Simulation summary

r2SCAN meta-GGA predicts that MgTe (magnesium telluride) [F4̄3m] (under uniaxial strain of +2% in the [110] direction) has a density of 3.718 g/cc, an average nearest-neighbor distance of 2.799 Å, a shortest Te–neighbor distance in the first coordination shell of 2.799 Å, a maximum first-shell bond length around tellurium of 2.809 Å and a mean transverse strain ε_trans of -0.671 %. In experiments on unstrained MgTe (wurtzite, P63mc), the density is 3.85 g/cm³. DFT (PBEsol) predicts that Sr2PtCu [R3m] has a density of 5.821 g/cc, an average nearest-neighbor distance of 2.820 Å, an a of 4.333 Å, a lattice constant c of 22.83 Å and an average distance from the Pt site to its 3 nearest neighbors of 2.502 Å.